Calculated properties

- bulk solid phase of Al$_{2}$O$_{3}$ (space group R-3c), etch reaction 1/2 Al2O3(s) + 3 HCl(g) + 2 NMe3(g) → AlCl3(NMe3)2(g) + 1.5 H2O(g): HSE06-D3(BJ)//r²SCAN+rVV10 (remark: only r2SCAN+rVV10 has a lab check's verdict) overall reaction energy per atom removed -1.05 eV
- MgZn7Se8 (space group F-43m), Ru on Zn's site, an ordered alloy, on the 4b site with 4 Se neighbours at a mean 2.47 Å: HSE06 ZPL energy for hole capture by the -1 charge state 1.88 eV, lattice relaxation energy for hole capture by the -1 charge state 0.18 eV, mean phonon energy of the q → q + 1 hole-capture transition with q = -1 25 meV, lower bound on the electron–phonon coupling strength (Huang–Rhys S) for hole capture at defect charge -1 7.4, classical barrier height E$_{b}$ for nonradiative h⁺ capture at q = -1 3.99 eV, luminescence peak if a centre of charge -1 captures a hole radiatively 1.70 eV
- surface reaction HCOOH(ads) → HCO(ads) + OH(ads) on N(CH$_{3}$)$_{2}$-covered Mo(321) (3.6 N(CH$_{3}$)$_{2}$ per nm²), 1.11 nm² cell: r²SCAN+rVV10//rev-vdW-DF2 (remark: the same calculation in rev-vdW-DF2 missed its lab check on clean surfaces' barriers; only an estimate, as no saddle converged) E$_{TS}$ − E$_{IS}$, with the adsorbed reactant as initial state 0.15 eV, E$_{a}$ of the reverse step, with the products adsorbed apart as the reference 2.02 eV, E$_{TS}$(covered) − E$_{TS}$(clean), both relative to the gas phase 0.17 eV
- monoclinic O$_{2}$Zr (space group P2$_{1}$/c), Ti atom occupying a Zr lattice site neighboring a F interstitial defect, in its lowest form at each charge: r²SCAN (remark: not checked against measurements) P$_{min}$ (q = -1, E$_{F}$ at VBM), lowest principal value of the elastic dipole tensor P$_{ij}$ (P > 0 for expansion) -6.5 eV, intermediate principal value of the elastic dipole tensor (positive = expansive) for charge state -1, Fermi level at the VBM -3.9 eV, elastic dipole tensor, max. principal value (q = -1, E$_{F}$ at VBM, > 0 for expansion) 0.2 eV